DFT results

Sn2In6Mg (P-3m1), (10-11) surface, 8.2 Å film by SevenNet-0 (machine-learned potential) -> surface energy σ 0.3 J m-2
MnRbO2 (P-1) by r2SCAN+rVV10 (remark: not the ground state) -> maximum atom-resolved spin moment 3.337 μB
Cs2TaBr2I4 (C2/m), (110) surface, 19.3 Å film by HSE06 hybrid DFT -> calculated E_g 0.0 eV
Ga3AuHf3 (C2/m), (100) surface, 9.6 Å film by r2SCAN meta-GGA -> average nearest-neighbour interatomic distance 2.669 angstrom, separation of the film's two opposite outermost atomic planes 9.319 angstrom, minimum interatomic distance 2.525 angstrom
ZnCu6 (R-3), substitutional Hg impurity at the Zn site, 1 in 4 by HSE06 hybrid DFT -> ΔE_sub 0.6 eV
YP5 (P2_1/m), (001) surface, 15.5 Å film by DFT-LDA -> workfunction 4.1 eV
Al3CuTi2 (P6_3/mmc), (10-10) surface, 13.3 Å film by DFT (PBEsol) -> D(E) averaged from about 0.2 eV below to about 0.2 eV above E_F 0.870 states/eV per atom, spin polarisation near the Fermi level -9.56 %, maximum atom-resolved spin moment 0.517 μB
MgYNi2Si2 (P-3m1) by MGGAC -> D(E) averaged from about 0.2 eV below to about 0.2 eV above E_F 0.470 states/eV per atom
GaBNP (P3m1), (11-20) surface, 9.5 Å film by DFT (PBEsol) -> ionization potential 5.1 eV
CoZrSi (Pnma), substitutional Ge impurity at the Si site, 25% Ge by DFT-LDA -> D(E) averaged from about 0.4 eV below to about 0.4 eV above E_F 0.723 states/eV per atom
Ba2Sn2Sb3 (P-1), neutral Sn-on-Sb antisite (site 2 of 3), 28-atom cell, from the pure elements by optB88-vdW (remark: doubtful: it includes the strain energy of another functional's geometry) -> formation enthalpy 0.2 eV
Al3Pt12Nb (P4/mmm) by HSE06 hybrid DFT -> D(E) averaged from about 0.4 eV below to about 0.4 eV above E_F 0.360 states/eV per atom
LaYNiCu (Amm2), (010) surface, 3.8 Å film by DFT-LDA -> workfunction 2.8 eV
Ga3Ni2Mn (P4/mmm), (101) surface, 10.5 Å film by DFT (PBEsol) -> surface energy σ 1.8 J m-2
FeMn2Pd2Ni3 (P2/m) by DFT (PBEsol) (remark: not the ground state) -> total magnetic moment per atom 1.6 μB/atom
CuSc2Ge2 (C2/m), substitutional Mn impurity at the Sc site (15-fold site), 1 in 12 by HISS -> D(E) averaged from about 0.4 eV below to about 0.4 eV above E_F 0.324 states/eV per atom, spin polarisation near the Fermi level -0.63 %, total spin moment per cell 1.456 μB, maximum atom-resolved spin moment 4.443 μB
MoW5Ta4 (P4/mmm) by vdW-DF-cx -> D(E) averaged from about 0.4 eV below to about 0.4 eV above E_F 0.580 states/eV per atom
Al2Ga2N3P (R3m), substitutional Sc impurity at the Al site (3-fold site), 1 in 8 by r2SCAN+SOC -> D(E) averaged from about 0.4 eV below to about 0.4 eV above E_F 0.079 states/eV per atom
CuScY (P4/nmm) by r2SCAN meta-GGA -> calculated E_g 0.0 eV
NbCl2BrI (Immm), neutral Cu at an interstitial site, 30-atom cell by optB86b-vdW -> total spin moment per cell 0.954 μB, maximum atom-resolved spin moment 0.234 μB
HgGeSb2 (I-42d) by r2SCAN+SOC -> D(E) averaged from about 0.2 eV below to about 0.2 eV above E_F 0.048 states/eV per atom
RbC3O3 (C2/m), neutral C self-interstitial, 28-atom cell by DFT (PBEsol) -> reflectance at 589 nm 25.47 %, refractive index n (λ = 589 nm) 1.484, Im(ñ) at 589 nm 1.339, refractive index n (λ = 193 nm) 1.686, Im(ñ) at 193 nm 0.342
Pd3Ni (I4/mmm) by MS1 -> D(E) averaged from about 0.2 eV below to about 0.2 eV above E_F 1.071 states/eV per atom, ⟨v_F⟩ 3.037 10⁵ m/s, spin polarisation near the Fermi level -58.89 %, maximum atom-resolved spin moment 1.152 μB
W8PbTa7 (C2/m), far pair by optB88-vdW -> D(E) averaged from about 0.4 eV below to about 0.4 eV above E_F 0.702 states/eV per atom
V5Se4 (I4/m) by OFR2 (remark: doubtful: it includes the strain energy of another functional's geometry) -> formation energy per atom -0.7 eV atom⁻¹
Al4CoRh2Ir (R-3m), (11-20) surface, 8.3 Å film by r2SCAN meta-GGA -> workfunction 5.0 eV
WNb2 (I4/mmm) by PET-OMat-S (machine-learned potential) -> formation energy per atom 0.0 eV atom⁻¹
WGeAs (C2/m), (010) surface, 9.8 Å film by BEEF-vdW -> workfunction 5.0 eV
AlGaCu2Te4 (I-42m), substitutional Cd impurity at the Cu site, 1 in 8 by DFT (PBEsol) -> calculated energy separation between the highest filled and lowest empty states 0.000 eV
MnMg3O4 (Cmmm), substitutional Al impurity at the Mn site, 1 in 8 by N12 (remark: doubtful: the moment doesn't fit the electron count, so bands are partly filled on this k-mesh) -> total spin moment per cell 5.079 μB, maximum atom-resolved spin moment 4.269 μB
AlZr6As2 (P-62m), (10-10) surface, 19.0 Å film by HSE06 hybrid DFT -> workfunction 3.3 eV
MgBa2O3 (C2/c), (001) surface, 18.7 Å film by DFT (PBEsol) -> ionization potential 4.3 eV